Simulation summary

compound & space group & system & measured & method & result \\
\hline
MoBr3 & C2/m & - & MoBr3 (phase not stated): density = 4.89 g/cm³ & r2SCAN+rVV10 & crystal density 5.001 g/cm³; average nearest-neighbor distance 2.601 Å; lattice parameter along the a axis 6.404 Å; b 11.08 Å; lattice constant c 6.625 Å; conventional-cell β 108.5 ° \\
SbBiTeSe2 & Cm & - & - & r2SCAN+D3(BJ) & crystal density 6.754 g/cm³; average nearest-neighbor distance 2.807 Å; lattice parameter along the a axis 14.86 Å; b 4.140 Å; lattice constant c 9.889 Å; conventional-cell β 94.92 ° \\
NiFeSi8 & Cmmm & - & - & DFT (PBEsol) & crystal density 4.013 g/cm³; average nearest-neighbor distance 2.293 Å; lattice parameter along the a axis 5.289 Å; b 10.15 Å; lattice constant c 5.226 Å; mean Ni-site bond distance (CN = 8) 2.310 Å \\
PtCuPd4Fe2 & Cmmm & - & - & r2SCAN meta-GGA & crystal density 11.76 g/cm³; average nearest-neighbor distance 2.681 Å; lattice parameter along the a axis 5.492 Å; b 7.419 Å; lattice constant c 5.518 Å; average distance between Cu and its 12 nearest neighbours 2.700 Å \\
ordered RhCo2Al0.5Ga2.5 & I4/mmm & - & - & r2SCAN meta-GGA & crystal density 9.230 g/cm³; average nearest-neighbor distance 2.490 Å; lattice parameter along the a axis 4.111 Å; lattice constant c 17.40 Å; mean Rh-site bond distance (CN = 14) 2.733 Å \\
SnI3 & C2/m & - & - & r2SCAN+D3(BJ) & crystal density 4.251 g/cm³; average nearest-neighbor distance 2.691 Å; lattice parameter along the a axis 7.446 Å; b 12.90 Å; lattice constant c 8.463 Å; conventional-cell β 106.3 ° \\
CdZn3Mg2Se4Te2 & Cm & - & - & HSE06 hybrid DFT & crystal density 4.711 g/cm³; average nearest-neighbor distance 2.551 Å; lattice parameter along the a axis 22.23 Å; b 4.240 Å; lattice constant c 7.356 Å; conventional-cell β 109.3 ° \\
V2CuAgO4 & P-6m2 & - & - & DFT (PBEsol) & crystal density 6.456 g/cm³; average nearest-neighbor distance 1.961 Å; lattice parameter along the a axis 2.777 Å; lattice constant c 12.99 Å; mean V-site bond distance (CN = 6) 1.961 Å \\
B5N4Sb & I-4 & - & - & r2SCAN meta-GGA & crystal density 4.797 g/cm³; average nearest-neighbor distance 1.658 Å; lattice parameter along the a axis 6.345 Å; lattice constant c 3.986 Å; mean Sb-site bond distance (CN = 4) 2.056 Å \\
Sc6SbAs3Se2 & C2 & - & - & r2SCAN meta-GGA & crystal density 5.035 g/cm³; average nearest-neighbor distance 2.719 Å; lattice parameter along the a axis 6.784 Å; b 11.78 Å; lattice constant c 6.777 Å; conventional-cell β 109.4 ° \\
Nb2Ga & I4/mmm & - & - & r2SCAN meta-GGA & crystal density 8.257 g/cm³; average nearest-neighbor distance 2.821 Å; lattice parameter along the a axis 3.438 Å; lattice constant c 8.694 Å; mean Ga-site bond distance (CN = 10) 2.840 Å \\
NiRhNb & I4mm & - & - & r2SCAN meta-GGA & crystal density 9.972 g/cm³; average nearest-neighbor distance 2.620 Å; lattice parameter along the a axis 3.199 Å; lattice constant c 8.285 Å; mean Ni-site bond distance (CN = 10) 2.669 Å \\
B4As3N & P-43m & - & - & HSE06 hybrid DFT & crystal density 5.146 g/cm³; average nearest-neighbor distance 1.835 Å; lattice parameter along the a axis 4.498 Å; average distance between N and its 4 nearest neighbours 1.714 Å; average distance between As and its 4 nearest neighbours 2.037 Å \\
ZnHfIn & I4mm & - & - & r2SCAN meta-GGA & crystal density 10.29 g/cm³; average nearest-neighbor distance 2.867 Å; lattice parameter along the a axis 3.150 Å; lattice constant c 11.67 Å; mean In-site bond distance (CN = 12) 3.059 Å \\
ordered Mg0.25Cd0.25Hg0.5Te & Pm & - & - & HSE06 hybrid DFT & crystal density 6.221 g/cm³; average nearest-neighbor distance 2.821 Å; lattice parameter along the a axis 7.572 Å; b 4.632 Å; lattice constant c 7.977 Å; conventional-cell β 90.02 ° \\
ordered BeZnSe1.5S0.5 & Cm & - & - & r2SCAN meta-GGA & crystal density 4.552 g/cm³; average nearest-neighbor distance 2.245 Å; lattice parameter along the a axis 12.53 Å; b 3.756 Å; lattice constant c 6.571 Å; conventional-cell β 99.77 ° \\
Re4TiSc & F-43m & - & - & r2SCAN meta-GGA & crystal density 13.93 g/cm³; average nearest-neighbor distance 2.751 Å; lattice parameter along the a axis 7.364 Å; average distance between Re and its 6 nearest neighbours 2.603 Å \\
AlRh4Mg2Si & P4/mmm & - & - & r2SCAN meta-GGA & crystal density 7.958 g/cm³; average nearest-neighbor distance 2.583 Å; lattice parameter along the a axis 4.232 Å; lattice constant c 6.004 Å; mean Al-site bond distance (CN = 8) 2.617 Å \\
ordered KCaSb0.5As0.5 & P4mm & - & - & DFT (PBEsol) & crystal density 2.795 g/cm³; average nearest-neighbor distance 3.126 Å; lattice parameter along the a axis 5.161 Å; lattice constant c 7.917 Å; mean Sb-site bond distance (CN = 4) 3.103 Å \\
Hg4SSe2Te & Amm2 & - & - & r2SCAN meta-GGA & crystal density 7.725 g/cm³; average nearest-neighbor distance 2.641 Å; lattice parameter along the a axis 4.394 Å; b 8.806 Å; lattice constant c 12.45 Å; mean Hg-site bond distance (CN = 4) 2.697 Å \\
ReTiMo2Te8 & Pmm2 & - & - & r2SCAN+rVV10 & crystal density 7.737 g/cm³; average nearest-neighbor distance 2.715 Å; lattice parameter along the a axis 3.595 Å; b 13.85 Å; lattice constant c 6.239 Å; mean Re-site bond distance (CN = 6) 2.699 Å \\
InZnCuTi & Pmmm & - & - & r2SCAN meta-GGA & crystal density 7.613 g/cm³; average nearest-neighbor distance 2.794 Å; lattice parameter along the a axis 3.903 Å; b 3.999 Å; lattice constant c 4.075 Å; mean In-site bond distance (CN = 12) 2.823 Å \\
NbTi3N4 & Pmm2 & - & - & DFT (PBEsol) & crystal density 6.181 g/cm³; average nearest-neighbor distance 2.141 Å; lattice parameter along the a axis 2.890 Å; b 5.439 Å; lattice constant c 5.000 Å; mean Ti-site bond distance (CN = 6) 2.146 Å \\
Mo2InCsO8 & P-3m1 & - & - & HSE06 hybrid DFT & crystal density 3.781 g/cm³; average nearest-neighbor distance 1.910 Å; lattice parameter along the a axis 5.872 Å; lattice constant c 8.346 Å; mean Cs-site bond distance (CN = 20) 3.699 Å \\
InScLu2O & P4/mmm & - & - & r2SCAN meta-GGA & crystal density 9.143 g/cm³; average nearest-neighbor distance 2.459 Å; lattice parameter along the a axis 4.633 Å; lattice constant c 4.449 Å; mean Lu-site bond distance (CN = 2) 2.316 Å \\
Na3F2Cl & P-3m1 & - & - & HSE06 hybrid DFT & crystal density 2.527 g/cm³; average nearest-neighbor distance 2.456 Å; lattice parameter along the a axis 3.532 Å; lattice constant c 8.660 Å; mean Na-site bond distance (CN = 6) 2.505 Å \\
AlFeCo2 & Fm-3m & uniaxial strain ε = -1.2% along [001] & - & r2SCAN meta-GGA & crystal density 7.384 g/cm³; average nearest-neighbor distance 2.447 Å; shortest center-to-vertex distance in the Al coordination polyhedron 2.447 Å; maximum first-shell Al–neighbour separation r_max 2.447 Å; mean ε_trans 0.416 % \\
PbTi2 & Cmcm & - & - & r2SCAN meta-GGA & crystal density 8.840 g/cm³; average nearest-neighbor distance 2.798 Å; average distance between Pb and its 11 nearest neighbours 2.975 Å \\
GdGa3O6 & R3 & - & - & DFT (PBEsol) & crystal density 7.156 g/cm³; average nearest-neighbor distance 1.970 Å; lattice parameter along the a axis 5.213 Å; lattice constant c 13.68 Å; average distance between Ga and its 6 nearest neighbours 2.013 Å; average distance between Gd and its 6 nearest neighbours 2.327 Å \\
Y2AgGa & Amm2 & - & - & r2SCAN meta-GGA & crystal density 6.094 g/cm³; average nearest-neighbor distance 2.961 Å; lattice parameter along the a axis 4.551 Å; b 3.790 Å; lattice constant c 11.23 Å; mean Ga-site bond distance (CN = 9) 3.036 Å \\
HfAl2ZnO6 & R3 & - & - & r2SCAN meta-GGA & crystal density 6.739 g/cm³; average nearest-neighbor distance 1.906 Å; lattice parameter along the a axis 5.041 Å; lattice constant c 13.23 Å; mean Hf-site bond distance (CN = 6) 2.099 Å \\
InLiCs2F6 & P-3m1 & - & - & r2SCAN meta-GGA & crystal density 4.533 g/cm³; average nearest-neighbor distance 2.283 Å; lattice parameter along the a axis 6.306 Å; lattice constant c 5.335 Å; mean In-site bond distance (CN = 6) 2.078 Å \\